Calculated properties

amorphous SiO2 with 4.1 OH per nm², band of the Si-O stretch of OH bonded to Si (mixed with the Si-O stretch of O bonded to Ru and Si; the higher in wavenumber of 2 such; one mode per cell) at the reacting site before the step O-H* + O-Ru(EtCp)* → (O)2Ru* + EtCpH (earlier: Ru(EtCp)(dmpd) binds at O-H and loses dmpd as Hdmpd; dmpd = 2,4-dimethylpentadienyl), 1.5 nm² cell / r2SCAN+rVV10 (remark: one small patch, and a learned potential made the glass) / average bond length for the stretching mode 1.583 Å / Cartesian force constant of the bonded pair projected onto the bond axis 33.9 eV/Å² / weight of the assigned motion in the band 53 %
otherwise hydrogen-terminated Si(110) surface, band of the Ge-Si stretch of SiH2 bonded to Cl and Ge (one mode per cell) at the reacting site after the step SiH2Cl2(g) → SiH2Cl* + Cl* (at two bonded surface atoms (bare Si and bare Ge)), cell area 1.3 nm² / PBEsol (remark: the product may have lower forms) / average bond length for the stretching mode 2.400 Å
(0001) surface of β-Si3N4 bearing 6.0 NH2 and 6.0 NH per square nanometer, band of the symmetric Si-N stretch of NH bonded to two Si (mixed with the symmetric Si-C stretch of CH3 bonded to Si; rock of CH3 bonded to Si; one mode per cell) at the reacting site after the step N-H* + SiMe2(NMe2)2 → N-SiMe2(NMe2)* + HNMe2, cell area 1.5 nm² / PBEsol (remark: the product may have lower forms) / average bond length for the stretching mode 1.727 Å
a-InGaZnO4 (6.9 OH/nm²), band of the O-H stretch of weakly hydrogen-bonded OH bonded to Ga and W (one mode per cell) at the reacting site before the step O-H* + O-WF5* → (O)2WF4* + HF (earlier: WF6 binds at O-H and loses F as HF), cell area 1.2 nm² / r2SCAN+rVV10 (remark: one small patch, and a learned potential made the glass) / average bond length for the stretching mode 0.971 Å / Cartesian force constant of the bonded pair projected onto the bond axis 45.3 eV/Å² / d(H···O) 2.26 Å